When the gas-phase dissociation LaOCl → LaCl + O is calculated with r²SCAN-D4//ωB97X-D3(BJ) (remark: not checked against measurements; a ground state's spin is unsure), the dissociation energy at 0 K is 7.64 eV. We ran r²SCAN+rVV10 on the etch step (*O)3Si(CF3) + H2O(g) → (*O)3Si(OH) + CHF3(g) (H2O replacing CF3) on α-cristobalite SiO2(101) surface with 4.9 single silanols/nm² (A_cell = 1.63 nm²) and found that its energy of the highest occupied state of the initial slab, referenced to vacuum is -8.40 eV, its slab LUMO energy vs. vacuum before the reaction step is -1.65 eV and its difference in outward supercell dipole between the transition state and the starting surface (TS minus surface) is -0.04 e Å. We ran r²SCAN+rVV10 on the W_2 cluster on α-Al2O3(0001) hydroxylated with 15.3 bridging OH per nm² (putative global minimum, unreacted with the surface) (remark: this method missed its lab check; may include a change of the surface itself; rests on an intact structure that is metastable against reacting with the surface) and found that its binding energy per atom relative to isolated adatoms (positive = bound) is 1.85 eV, its single-atom removal energy, referenced to an isolated adatom on the surface is 3.70 eV, its energy per atom relative to the bulk metal is 5.59 eV and its cluster binding energy per atom with respect to atoms in vacuum (> 0 if bound) is 2.76 eV. When TiO2:La,Mo (rutile, 2 La_Ti + 1 Mo_Ti in 8 f.u.) (stress-free P1 structure, lowest-energy arrangement identified) is calculated with r²SCAN+rVV10 (remark: not checked against measurements; the rutile cell is partly reconstructed), the maximum O displacement from the ideal position is 1.09 angstrom.